First-principles data

## ordered Si0.5Ge0.5 (space group P63mc, #186)
PBEsol results
volume: 21 Å³/atom

## MgZnSiGeO6 (space group R3)
PBE results
remark: doubtful
directional harmonic mean hole mass ⟨1/mh*⟩⁻¹: 2.815 mₑ